Computed values

Crystal, Symmetry, Case, Theory, Cell volume per atom [Å³ per atom]
SnGe2SiO8, Pmmm, -, MACE-MPA-0+D3(BJ) (machine-learned potential), 10
B2 IrAl, -, -, r2SCAN, 13
monoclinic TaWSi4 (tantalum tungsten silicide), C2/m, -, SevenNet-l3i5 (machine-learned potential), 14
trigonal C1 Ge1 Si2, P3m1, pressurized to 12 GPa, CHGNet 0.3.0 (machine-learned potential), 13
tetragonal MgHfOs2C4 (magnesium hafnium osmium carbide), P4mm, -, PBE, 12
rhombohedral ordered Cd0.25Zn0.75O, R3m, biaxially strained by -0.75% in the (0001) plane, MACE-MPA-0+D3(BJ) (machine-learned potential), 13
orthorhombic As1 In3 Sb2, Imm2, -1.5% uniaxial strain parallel to [100], PBE, 34
0D Cs4PbI6, -, -, PW91, 54